* interstitial H near the interface of nitrided SiO2 on the polar faces of 4H-SiC, 1.0 Å into the amorphous SiO2 from interface 2, the C face, (000-1), of 4H-SiC against nitrided SiO2, bonded to 1 O at charge +1, bonded to 1 O at charge -1: TASK (remark: one site in one model; the H stays a proton, with its electrons on the stack's own atoms; the same calculation in HSE06 missed its lab check) E(+1/0) − E_V in terms of the 4H-SiC valence band edge 0.23 eV, E(0/-1) − E_V in terms of the 4H-SiC valence band edge 0.93 eV
* near-interface oxygen vacancy at Al2O3/4H-SiC(0001), 4.8 Å into amorphous Al2O3 from interface 1 (Si face, (0001), of 4H-SiC), site bonded to 4 Al: TASK (remark: one site in one model; a lower structure may be missing; the same calculation in HSE06 missed its lab check) E(+2/0) − E_V in terms of the 4H-SiC valence band edge 1.39 eV